[r²SCAN+rVV10] triclinic mercury tin fluoride (Hg₁₂SnF₇) (P1): first-neighbor distance r(Sn–F) = 1.93 Å, first-neighbor distance r(Hg–F) = 2.21 Å, smallest mercury–mercury separation d_min = 2.67 Å
[r2SCAN] orthorhombic intermetallic BaPt₅Au₇ (Imm2): smallest platinum–platinum separation d_min = 2.70 Å, first-neighbor distance r(Pt–Au) = 2.73 Å, first-neighbor distance r(Ba–Au) = 3.18 Å
[r²SCAN+U+rVV10] monoclinic MoO(HSO₄)(SO₄) (P2₁/c): first-neighbor distance r(H–O) = 1.02 Å, first-neighbor distance r(S–O) = 1.42 Å, first-neighbor distance r(Mo–O) = 1.64 Å
[r2SCAN] tetragonal intermetallic NiRhAl₂ (P4/mmm): first-neighbor distance r(Ni–Al) = 2.54 Å, first-neighbor distance r(Rh–Al) = 2.54 Å
[r²SCAN+rVV10] Cr3VTe8 (P-1): first-neighbor distance r(V–Te) = 2.62 Å, first-neighbor distance r(Cr–Te) = 2.68 Å
[r²SCAN+U] triclinic EuMo(PO₄)₂ (P1̄): first-neighbor distance r(P–O) = 1.51 Å, first-neighbor distance r(Mo–O) = 2.02 Å, first-neighbor distance r(Eu–O) = 2.45 Å
[r2SCAN] triclinic K₇(P₆O₁₈)(NO₃)·H₂O (P1): first-neighbor distance r(H–O) = 0.97 Å, first-neighbor distance r(N–O) = 1.24 Å, first-neighbor distance r(P–O) = 1.48 Å, first-neighbor distance r(K–O) = 2.64 Å
[r2SCAN] Rb3Pt2O6 (R-3): first-neighbor distance r(Pt–O) = 2.01 Å, first-neighbor distance r(Rb–O) = 2.80 Å
[r2SCAN] Sc3Ti4 (P63/m): smallest titanium–titanium separation d_min = 2.90 Å, first-neighbor distance r(Sc–Ti) = 3.00 Å
[r2SCAN] monoclinic intermetallic Sr₄Ag₂Au₅ (P2/m): smallest silver–silver separation d_min = 2.65 Å, first-neighbor distance r(Ag–Au) = 2.72 Å, smallest gold–gold separation d_min = 2.80 Å, first-neighbor distance r(Sr–Au) = 3.12 Å
[r2SCAN] tetragonal intermetallic TiNiIrZn (I4̄m2): first-neighbor distance r(Ni–Zn) = 2.61 Å, first-neighbor distance r(Ti–Ir) = 2.61 Å, first-neighbor distance r(Ti–Ni) = 2.61 Å
[r2SCAN] monoclinic calcium indium germanide (CaInGe) (C2/m): first-neighbor distance r(In–Ge) = 2.79 Å, first-neighbor distance r(Ca–Ge) = 3.09 Å